DFT results

When Mn substituting for Si in A15 Nb3Si (Pm-3n) (25% Mn) is calculated with PBEsol+SOC, the mean density of states in a window of roughly ±0.4 eV centred on E_F is 0.919 states/eV per atom.
When triclinic H8CdCuO4Cl4 (No. 2) is calculated with PBEsol, the computed max. energy gap near E_F is 2.206 eV and the computed energy gap between occupied and unoccupied states is 0.731 eV.
When Al substituting for Sn in NiCuSn2 (P-3m1) (1 in 18) is calculated with BEEF-vdW (remark: doubtful: it includes the strain energy of another functional's geometry), the substitutional energy is 0.00 eV.
When tetragonal scheelite BiVO4 is calculated with RS-DDH, the computed max. energy gap near E_F is 3.276 eV and the computed energy gap between occupied and unoccupied states is 3.276 eV.